Simulation summary

electron-impact cracking of SiCl₃(OH) gas to SiCl₃⁺ + OH + 2e⁻; ωB97M-V//ωB97X-D3(BJ) (remark: not checked against measurements); thermochemical threshold energy at 0 K 13.31 eV
gas-phase dissociative ionization e⁻ + GeCl4(NHMe2) → GeCl4 + HNMe2⁺ + 2 e⁻; B2GP-PLYP-D3(BJ)//ωB97X-D3(BJ) (remark: not checked against measurements); thermochemical threshold energy at 0 K 8.54 eV
gas-phase DEA reaction TiCl₃(OH) + e⁻ → TiCl₂(OH) + Cl⁻; CCSD(T)//ωB97X-D3(BJ) (remark: not checked against measurements; some of this molecule's thresholds have a large triples correction); thermochemical threshold energy at 0 K 0.47 eV
CoBr⁻ + O dissociation channel of electron attachment to an isolated CoOBr molecule; B2GP-PLYP-D3(BJ)//ωB97X-D3(BJ) (remark: not checked against measurements; a ground state's spin is unsure); thermochemical threshold energy at 0 K 3.07 eV
the gas-phase dissociative ionization e⁻ + SiHEt → SiEt⁺ + H + 2 e⁻; r2SCAN-D4//ωB97X-D3(BJ) (remark: not checked against measurements); thermochemical threshold energy at 0 K 9.98 eV
gas-phase dissociative electron attachment e⁻ + nPrCHO → CH2CH2CHO + CH3⁻, parent molecule: butanal; B2GP-PLYP-D3(BJ)//ωB97X-D3(BJ) (remark: not checked against measurements); thermochemical threshold energy at 0 K 3.72 eV
gas-phase dissociative ionization e⁻ + SeCl(OEt) → Se(OEt) + Cl⁺ + 2 e⁻; PBE0-D3(BJ)//ωB97X-D3(BJ) (remark: not checked against measurements); thermochemical threshold energy at 0 K 15.66 eV
gas-phase electron-impact dissociative ionization W(CO)₃(PH₃) + e⁻ → PH₃⁺ + W(CO)₃ + 2e⁻; r2SCAN-D4//ωB97X-D3(BJ) (remark: not checked against measurements); thermochemical threshold energy at 0 K 11.27 eV
the gas-phase dissociative electron attachment e⁻ + HfMeCl2 → HfCl2 + CH3⁻; r2SCAN-D4//ωB97X-D3(BJ) (remark: not checked against measurements); thermochemical threshold energy at 0 K 3.32 eV
gas-phase ion-pair formation e⁻ + MoO2Cl2(NMe3) → MoO2Cl2⁻ + NMe3⁺ + e⁻; ωB97M-V//ωB97X-D3(BJ) (remark: not checked against measurements); thermochemical threshold energy at 0 K 5.83 eV
formation of the ReO(NH₂)⁺/O⁻ ion pair in electron collisions with free ReO₂(NH₂) molecules; ωB97M-V//ωB97X-D3(BJ) (remark: not checked against measurements); thermochemical threshold energy at 0 K 13.66 eV
TaF₃(NH₂)⁻ + F dissociation channel of electron attachment to an isolated TaF₄(NH₂) molecule; B2GP-PLYP-D3(BJ)//ωB97X-D3(BJ) (remark: not checked against measurements); thermochemical threshold energy at 0 K 4.82 eV
gas-phase dissociative ionization e⁻ + HfCp(OH) → Hf(OH) + Cp⁺ + 2 e⁻; CCSD(T)//ωB97X-D3(BJ) (remark: not checked against measurements); thermochemical threshold energy at 0 K 12.66 eV
the gas-phase dissociative electron attachment e⁻ + IrHCl → IrCl⁻ + H; ωB97M-V//ωB97X-D3(BJ) (remark: not checked against measurements; a ground state's spin is unsure); thermochemical threshold energy at 0 K 1.07 eV
gas-phase dissociative ionization e⁻ + SnMe2Br → SnMe2 + Br⁺ + 2 e⁻; CCSD(T)//ωB97X-D3(BJ) (remark: not checked against measurements); thermochemical threshold energy at 0 K 14.06 eV
gas-phase dissociative electron attachment e⁻ + aniline → C6H6N⁻ (SMILES [NH]c1ccccc1) + H; ωB97M-V//ωB97X-D3(BJ) (remark: not checked against measurements); thermochemical threshold energy at 0 K 2.33 eV
the gas-phase dissociative electron attachment e⁻ + Zr(MeCp)2Me → Zr(MeCp)Me⁻ + MeCp; B2GP-PLYP-D3(BJ)//ωB97X-D3(BJ) (remark: not checked against measurements; a ground state's spin is unsure); thermochemical threshold energy at 0 K 4.52 eV
gas-phase dissociative electron attachment e⁻ + Co(CO)(NO)(CNMe) → Co(CO)(NO) + CNMe⁻ (as loosely held pieces), CNMe: methyl isocyanide; ωB97M-V//ωB97X-D3(BJ) (remark: not checked against measurements; spin-contaminated); thermochemical threshold energy at 0 K 1.70 eV
formation of the RuI₃⁺/I⁻ ion pair in electron collisions with free RuI₄ molecules; PBE0-D3(BJ)//ωB97X-D3(BJ) (remark: not checked against measurements; a ground state's spin is unsure); thermochemical threshold energy at 0 K 7.12 eV
dissociative electron attachment to gas-phase Si₅H₁₂ producing Si(SiH₃)₃⁻ and SiH₃; CCSD(T)//ωB97X-D3(BJ) (remark: not checked against measurements); thermochemical threshold energy at 0 K 0.67 eV
TaCl₃⁻ + F dissociation channel of electron attachment to an isolated TaFCl₃ molecule; B2GP-PLYP-D3(BJ)//ωB97X-D3(BJ) (remark: not checked against measurements; a ground state's spin is unsure); thermochemical threshold energy at 0 K 4.62 eV
the gas-phase dissociative ionization e⁻ + PtS2 → PtS⁺ + S + 2 e⁻; B2GP-PLYP-D3(BJ)//ωB97X-D3(BJ) (remark: not checked against measurements); thermochemical threshold energy at 0 K 12.71 eV
the gas-phase dissociative ionization e⁻ + Hf(O)H2 → HfH2⁺ + O + 2 e⁻; PBE0-D3(BJ)//ωB97X-D3(BJ) (remark: not checked against measurements); thermochemical threshold energy at 0 K 14.80 eV
gas-phase dissociative ionization e⁻ + InMe(NCO) → In(NCO) + CH3⁺ + 2 e⁻; PBE0-D3(BJ)//ωB97X-D3(BJ) (remark: not checked against measurements); thermochemical threshold energy at 0 K 10.66 eV